Simulation summary

[HSE06-D3(BJ)//r2SCAN+rVV10 with a CCSD(T) cluster correction] α-cristobalite SiO2(101) with 4.9 F per nm², etch step (*O)2SiF2 + Cl(g) → (*O)SiClF2 + *O• (Cl• breaking the Si-O back bond, from the Si side; once the site has reacted with 1 HF), 1.63 nm² cell (remark: not checked against measurements; without the halogen atom's spin-orbit coupling): binding energy of the reactant on the surface before reaction (negative if bound) = -0.12 eV, energy of reaction, separated reactants to product = 1.24 eV
[HSE06-D3(BJ)//r2SCAN+rVV10] Si(110) surface with each topmost Si atom bonded to one H atom, etch step (*Si)Si(OH)3 + HF(g) → *SiH + SiF(OH)3(g) (HF breaking the last Si-Si back bond; once the site has reacted with 2 H2O), 1.25 nm² cell (remark: not checked against measurements): initial-state adsorption energy E_ad (negative for binding) = -0.47 eV
[HSE06-D3(BJ)//r2SCAN+rVV10] bare Ge(100), with buckled dimers (p(2×2)), reaction AlMe2(OiPr) → AlMe(OiPr)* + Me* (dissociative adsorption), 1.28 nm² cell (remark: not checked against measurements): pre-reaction adsorption energy, negative when bound = -2.14 eV, product energy referenced to the separated reactants = -2.18 eV, energy change from the separated reactants to the product, at the best site located = -2.50 eV